Calculated properties

Formula & Case & Functional & Remark & Result \\
\hline
Si3H8* → SiH3SiH2* + SiH3* step on Si-terminated tetragonal-phase WSi2(112) at a N(CH3)2 pre-coverage of 4.0 nm⁻² & 1.24 nm² surface supercell & optB88-vdW//rev-vdW-DF2 & not checked against measurements & ΔEr (each adsorbed species calculated separately) -0.59 eV \\
the reaction AlH(CH3)2* → Al(CH3)2* + H* on Al-terminated θ-CuAl2(001) precovered with 2.2 dmap per nm² & 1.83 nm² cell, dmap: 1-dimethylamino-2-propoxide & optB88-vdW//rev-vdW-DF2 & this method puts whole depositions too far uphill; the layer rearranges into a higher form than its reference, and a lower one may exist; the surface itself rearranges & ΔEr (each adsorbed species calculated separately) 0.10 eV \\
otherwise adsorbate-free GaP(110) & reaction PH2* + H* → PH* + H2(g) (elimination from an adsorbed fragment; the group's H leaves with the other site's H, and its P atom bonds to that site) at two bonded surface atoms (Ga-PH2 and P-H), 1.25 nm² surface cell & RPBE//r2SCAN+rVV10 & not checked against measurements; the surface rearranged as it relaxed & E(separated products) − E(initial state) 0.91 eV; energy of reaction to the adsorbed products, without desorption 0.95 eV; energy required to desorb the gaseous product -0.04 eV \\
ZrSiO4 (amorphous) & reaction Si-O + H2 → Si-H + H-O of one molecule with one Si-O bond, minimum from a search over such bonds & rev-vdW-DF2 on r2SCAN+rVV10 geometries & the same calculation in r2SCAN+rVV10 missed its lab check on reaction energies; a learned potential made the glass; the search is unsure in glasses with a metal & product-state energy with the free molecule plus empty glass as the zero of energy (negative = more stable) 0.52 eV \\
hydroxylated m-HfO2(001) (7.6 bridging OH nm⁻²) & reaction O-H* + O-SiCl3* → (O)2SiCl2* + HCl (later ligand exchange; following O-H* + SiCl4 → O-SiCl3* + HCl; the grafted Si is bonded to two O and one OH of the surface), 1.06 nm² surface cell & RPBE//r2SCAN+rVV10 & not checked against measurements & E(separated products) − E(initial state) -0.23 eV; energy of reaction to the adsorbed products, without desorption -0.13 eV; energy required to desorb the gaseous product -0.10 eV \\
amorphous MgSiO3 & reaction Mg-O + NH3 → Mg-NH2 + H-O of one molecule with one Mg-O bond, lowest found in a search over such bonds & r2SCAN on r2SCAN+rVV10 geometries & the same calculation in r2SCAN+rVV10 missed its lab check on reaction energies; a learned potential made the glass; the search is unsure in glasses with a metal; the attacked bond doesn't fully break & product-state energy with the free molecule plus empty glass as the zero of energy (negative = more stable) -0.27 eV \\
the reaction NiI2* → NiI* + I* on Ni/Si-terminated NiSi(010) (axes b < a < c) & - & optB88-vdW//rev-vdW-DF2 & this method puts whole depositions too far uphill & ΔEr (each adsorbed species calculated separately) -0.13 eV \\
reaction CO2* → CO* + O* on Ru/Si-terminated CsCl-type RuSi(110) precovered with 12.3 O per nm² & 0.97 nm² surface supercell & RPBE//rev-vdW-DF2 & not checked against measurements; the surface itself rearranges; the layer rearranges into a lower form than its reference; the layer rearranges into a higher form than its reference, and a lower one may exist; the layer has a lower arrangement that the search missed; the search may have missed a lower arrangement of the layer; may include a further rebuilding of the surface & ΔEr (each adsorbed species calculated separately) 0.03 eV \\
amorphous SrTiO3 & reaction Ti-O + HF → Ti-F + H-O of one molecule with one Ti-O bond, at one 1.84 Å bond picked for a low product, with the attacked Ti bonded to 5 O, and the leaving O to 1 Ti and 4 Sr at angles of 89°, 95°, 105° and 159° to the bond & PBE0-D3(BJ) on r2SCAN+rVV10 geometries & the same calculation in r2SCAN+rVV10 missed its lab check on reaction energies; a learned potential made the glass; other bonds change too; the search is unsure in glasses with a metal; the molecule falls apart with no barrier; the attacked bond doesn't fully break & product-state energy with the free molecule plus empty glass as the zero of energy (negative = more stable) -2.16 eV \\
reaction between surface-bound Ta(CH3O)4(NH) and one hydrogen adatom to give Ta(CH3O)3(NH) and CH3OH, both adsorbed, on the N-terminated (10-11) face of epsilon-phase TaN & - & optB88-vdW//rev-vdW-DF2 & this method puts whole depositions too far uphill & ΔEr (each adsorbed species calculated separately) 0.69 eV \\
hydroxylated m-ZrO2(-111) (4.5 bridging OH nm⁻²) & reaction O-H* + Zr(NEt2)4 → O-Zr(NEt2)3* + HNEt2 (first ligand exchange), 1.33 nm² surface cell & RPBE//r2SCAN+rVV10 & not checked against measurements & reaction energy from separated reactants to separated products -0.23 eV; reaction energy ΔE at the best site sampled, with reactants and products at infinite separation -0.21 eV; relative energy of the adsorbed product state before desorption (separated reactants = 0) 1.18 eV \\
reaction Al(C2H5)2(EtCp)* → Al(C2H5)(EtCp)* + C2H5* on Al-terminated Ni2Al3(10-11) & - & optB88-vdW//rev-vdW-DF2 & this method puts whole depositions too far uphill; an adsorbate's ring lies on the surface, and has nearly left its metal & ΔEr (each adsorbed species calculated separately) -0.50 eV \\
amorphous Si3N4 with 4.3 F and 4.3 NH per nm² & etch step (*N)3SiF + CF4(g) → (*N)2SiF2 + *N(CF3) (CF4 breaking the Si-N back bond), at the Si that starts bonded to F at 1.58, N at 1.73, N at 1.77 and N at 1.80 Å, whose 1.73 Å bond breaks, 1.16 nm² cell & RPBE//r2SCAN+rVV10 & not checked against measurements; its edge-sharing tetrahedra may be unusually reactive; one patch of a glass that a learned potential made; one site of one small amorphous model; the surface is metastable, as it has a lower form & ΔE_rxn from isolated reactants to product 1.71 eV \\
Ge(111), with one Br on each top Ge atom & etch step (*Ge)2GeBr2 + F(g) → (*Ge)GeBr2F + *Ge• (F• breaking the Ge-Ge back bond; once the site has reacted with 1 Br2), 1.25 nm² cell & HSE06-D3(BJ)//r2SCAN+rVV10 & not checked against measurements; an adsorbed atom starts beneath the surface; includes the strain of a crowded layer; other bonds change too & reaction energy referenced to the separated reactants -4.73 eV \\
otherwise H-covered InN(0001)-(2×2) N-adatom surface & reaction CH3* + H* → CH4(g) (recombinative desorption) at an adatom and the nearest rest atom (N-CH3 and In-H), surface cell area 1.30 nm² & r2SCAN+rVV10 & not checked against measurements & pre-desorption reaction energy (to adsorbed products) 1.25 eV \\
H-terminated Si0.5Ge0.5(100)-(2×1) with one H per dimer atom & etch step (*Ge)2(*SiH)Ge• + XeF2(g) → (*Ge)2(*SiH)GeF + XeF(g) (the dangling bond taking F from XeF2), 1.22 nm² supercell & r2SCAN+rVV10 & not checked against measurements; one random arrangement of the alloy; other bonds change too & relative energy of the adsorbed product state (separated reactants = 0) -5.43 eV \\
breakdown of CH3OH* into CH3* and OH* on an Ir(211) surface carrying a preadsorbed F layer of 12.8 atoms per nm² & 1.09 nm² surface supercell & rev-vdW-DF2 & not checked against measurements; the layer rearranges into a higher form than its reference, and a lower one may exist & ΔEr (each adsorbed species calculated separately) 0.88 eV \\
dissociation of adsorbed CF3CO into adsorbed CF2CO and F on Rh(100) & - & r2SCAN+rVV10//rev-vdW-DF2 & not checked against measurements & ΔEr (each adsorbed species calculated separately) -0.13 eV \\
the reaction AlF* + H* → Al* + HF* on Al/Ru-terminated RuAl(110) & - & optB88-vdW//rev-vdW-DF2 & this method puts whole depositions too far uphill & ΔEr (each adsorbed species calculated separately) 2.33 eV \\
bond cleavage in CH2CCHCCH* yielding CH2CCHC* and CH* on the Sc/Si-terminated (010) facet of ScSi (axes chosen so that c < a < b) & - & rev-vdW-DF2 & not checked against measurements & ΔEr (each adsorbed species calculated separately) 0.46 eV \\
ZnSnO3 (amorphous) & reaction Zn-O + H2O → Zn-OH + H-O of one molecule with one Zn-O bond, one scissile bond of 2.01 Å picked for a low-energy TS, attacked Zn centre bearing 4 O, departing O bearing 2 Sn and 1 Zn at 98° and 132° to the scissile bond & PBE0-D3(BJ) on r2SCAN+rVV10 geometries & the same calculation in r2SCAN+rVV10 missed its lab check on reaction energies; a learned potential made the glass; other bonds change too; the search is unsure in glasses with a metal; includes a lasting rearrangement of the glass & product-state energy with the free molecule plus empty glass as the zero of energy (negative = more stable) -0.19 eV \\
AlN(10-10), with one OH on each top Al and one H on each top N & etch step *Al + *NH + HF(g) + HF(g) → *Al-F + *NH-H + HF(g) (HF splitting its H-F bond over Al and NH, with a second HF as the proton's relay), 0.93 nm² cell & r2SCAN+rVV10 & not checked against measurements; other bonds change too; the surface is metastable, as it has a lower form & reaction energy from separated reactants to separated products -0.18 eV; relative energy of the adsorbed product state (separated reactants = 0) -0.92 eV; E_des of the gaseous product 0.74 eV \\
the reaction SiH3CH3* → SiH2CH3* + H* on Si-terminated C54-TiSi2(111) precovered with 8.8 Si per nm² & 1.36 nm² cell & optB88-vdW//rev-vdW-DF2 & not checked against measurements & ΔEr (each adsorbed species calculated separately) -0.53 eV \\
Ni(CH3N(CH3)CH2CHN(CH3)CH3)Cl2(ad) → NiCl2(ad) + CH3N(CH3)CH2CHN(CH3)CH3(ad) on NiAl(100) (Al-terminated) & - & r2SCAN+rVV10//rev-vdW-DF2 & this method puts whole depositions too far uphill & ΔEr (each adsorbed species calculated separately) -0.33 eV \\